DFT results

Task: estimate the r2SCAN result for an O atom (bonded to 2 Ga and 1 Zn at 1.87 to 2.02 Å) in reduced-density amorphous InGaZnO4 (ρ = 5.24 g cm⁻³) (defect-free, quenched sample 4) (remark: such values missed their lab check; a learned potential made the glass).
Answer: electric quadrupole coupling constant C_Q of the O-17 nucleus 4.34 MHz and asymmetry parameter η of the electric field gradient tensor 0.60

Q: What does LDA give for ZnO (wurtzite), Cd content 25% of cation sites ((0001) film at +2% biaxial strain, one quasi-random Zn36Cd12O48 cell) (remark: the same calculation in r2SCAN+rVV10 missed its lab check; the gap is narrow, which makes responses unsure)?
A: The ε∞ (E ⊥ c) is 6.43 and the εzz^∞ (z ∥ c) is 6.08.

Q: What does HISS give for interstitial H near the interface of amorphous HfO2 on amorphous InGaZnO4 (1.9 Å into the amorphous InGaZnO4 from interface 1, bonded to 1 O at charge +1, bonded to 1 O at charge -1) (remark: one site in one model; shallow levels aren't counted; its depth differs with its charge)?
A: The stable defect charge from VBM to CBM of amorphous InGaZnO4 is 1 e.

Task: estimate the RPBE//rev-vdW-DF2 result for SiH2Cl adsorbed on Mo/Si-terminated tetragonal MoSi2(110) (remark: the same calculation in rev-vdW-DF2 missed its lab check).
Answer: ΔE_form with SiH4, HCl and H2 gases as the energy reference -1.28 eV

Task: estimate the rev-vdW-DF2 result for the RuO adsorbate on Ru(10-15).
Answer: net Bader charge of the adsorbate -0.60 e, work-function difference between the surface with and without the adsorbate, one adsorbate per 1.35 nm² 0.18 eV and top harmonic vibrational frequency of the adsorbed species 565 cm-1

Q: What does RPBE//r2SCAN+rVV10 give for the etch step Cl2(g) → Cl (on 1 O and 2 Sr) + Cl (on 2 Sr) (Cl2 breaking its Cl-Cl bond) on (001)-oriented tetragonal SrTiO3 with a clean SrO-terminated surface (1.21 nm² cell) (remark: not checked against measurements)?
A: The energy of the product relative to the separated reactants is -1.71 eV.

Task: estimate the r2SCAN+rVV10//rev-vdW-DF2 result for the CuF(a) → Cu(a) + F(a) dissociation step on the Cu(111) facet (remark: this method puts whole depositions too far uphill).
Answer: surface reaction energy ΔE, each adsorbate in its own cell -0.02 eV

Q: What does r2SCAN with half a core hole give for an O atom (neighbours Ga at 1.95 Å (which has 5 O), In at 2.08 Å (5 O), In at 2.27 Å (6 O), In at 2.39 Å (6 O)) in amorphous In-Ga oxide (In:Ga = 1:1) (defect-free, quenched sample 2, 1 eV broadening, energy scale calibrated to ZnO's measured peak) (remark: not checked against measurements; a learned potential made the glass)?
A: The O K-edge absorption cross section at the 1st of 3 peaks is 0.94 Mb, the σ_abs at O K-edge peak 2 of 3 is 1.04 Mb and the σ_peak (O K-edge XAS, peak 3 of 3) is 0.77 Mb.

Task: estimate the dielectric-dependent range-separated hybrid r2SCAN result for Bi monovacancy in a free-standing BiOCl monolayer (remark: such values missed their lab check).
Answer: E(1-/2-) - E_VBM 2.17 eV, E_CBM - E(1-/2-) 2.76 eV and absolute (-1/-2) transition level (vacuum level = 0) -6.64 eV

Task: estimate the B3LYP-D4/C-PCM result for the first transition state in the aqueous cleavage of the Ta-N bond of TaO(OH)2-NHTaO(OH)2 (a cluster model of the oxidised surface of a nitride of Ta) by H3PO4 (3 further explicit waters, etchant at 1 mol/L, a path on which the metal first binds the new group; at this point: Ta-O forms).
Answer: distance between the central Ta and the leaving N 2.234 Å, abs(ν_imag) 85 cm-1, length of the forming Ta–O bond 3.239 Å and ∠(incoming group···central atom–leaving group) 89 deg

Q: What does PBEsol on HSE06 geometries give for a vacancy of O in rutile SnO2 (P42/mnm) (charge +1, spin 1/2, about C2v symmetry)?
A: The spin population summed over all O atoms is 0.54 electrons and the spin population summed over all Sn atoms is 0.46 electrons.

Task: estimate the scalar-relativistic ωB97M-V result for an isolated system of one neutral chromium atom and one neutral arsenic atom (lowest electronic state found, relative to the separate atoms) (remark: not checked against measurements).
Answer: two-body interaction energy at 0.6 Å separation 712.3 eV, two-body interaction energy at 0.7 Å separation 429.3 eV, two-body interaction energy at 0.8 Å separation 268.4 eV, two-body interaction energy at 0.9 Å separation 168.4 eV, two-body interaction energy at 1 Å separation 106.0 eV and two-body interaction energy at 1.1 Å separation 67.26 eV

Task: estimate the r2SCAN-D4//PBE0-D3(BJ) result for the gas-phase reaction Hf(NEt2)(OMe)3 → Hf(NHEt)(OMe)3 + C2H4 (remark: not checked against measurements).
Answer: one-step enthalpic barrier at 298 K 264.0 kJ mol⁻¹

Task: estimate the rev-vdW-DF2 result for solid-state Os3(CO)12 (molecular crystal, space group P21/c, 4 formula units per primitive cell) (remark: this method missed its lab check on differences between like compounds; melting and decomposition are ignored; this method overstates metal-organics' vapor pressures, on average over tenfold; this functional's sublimation energies depend on the pseudopotentials).
Answer: common logarithm of the equilibrium vapor pressure in Pa at 25 °C -1.0, common logarithm of the equilibrium vapor pressure in Pa at 75 °C 1.9, common logarithm of the equilibrium vapor pressure in Pa at 125 °C 4.0 and sublimation point at 1 Torr 354 K

Task: estimate the rev-vdW-DF2 result for the dissociation of adsorbed TiCl3 into adsorbed TiCl2 and Cl on the Si-terminated (111) surface of C54-phase TiSi2 with 13.2 preadsorbed Si atoms per nm² (1.36 nm² cell) (remark: this method missed its lab check on clean surfaces' barriers; the search may have missed a lower arrangement of the layer; the clean surface's value is doubtful).
Answer: ΔEa,app (covered − clean), with gas-phase reference states 0.29 eV

Task: estimate the HSE06 ΔSCF on r2SCAN+rVV10 geometries result for a Hf atom (in C8H23HfN4; bonded to 4 N, and to 2 O of the surface) of the adsorbed product of the step O-Hf(NEtMe)3* + Me2NNH2 → O-Hf(NEtMe)2(NHNMe2)* + HNEtMe (earlier: Hf(NEtMe)4 binds at O-H and loses NEtMe as HNEtMe) on (101) surface of α-cristobalite SiO2 with a single-silanol density of 4.9 nm⁻² (coverage 0.61 per nm²) (remark: not checked against measurements; the product may have lower forms; less sure for a transition metal in a compound).
Answer: Hf 4f7/2 binding energy shift relative to Hf bonded to 4 N in gas-phase Hf(NEtMe)4 0.67 eV